First-principles data

compound; system; theory; remark; shortest Hf–O bond length [Å]; longest Hf–O bond length [Å]; r(Hf_surf–O_ads) [Å]; r(Hf_surf–F_ads) [Å]
clean (001) face of HfO2 in the monoclinic phase; "surface Hf atom (bonded to 4 O, and to O and F of the adsorbate; 0.8 Å below the adsorbate-free surface's top heavy atom) beside intact adsorbed hexafluoroacetylacetone (enol), 0.95 nm⁻² coverage"; r2SCAN+rVV10; "the surface is metastable, as it has a lower form; at best metastable, as a reacted form is lower; a bond of the surface opens"; 1.91; 2.16; 2.21; 2.37